Experiment gives LaMg (Pm-3m) a = 3.973 Å (CsCl type).
Q: What does DFT (r2SCAN) give for B2 LaMg (Pm-3m)?
A: The mass density is 4.323 g cm⁻³, the mean distance to the closest neighbouring atom is 3.440 Å, the a-axis lattice constant is 3.973 Å and the mean Mg-site bond distance (CN = 8) is 3.440 Å.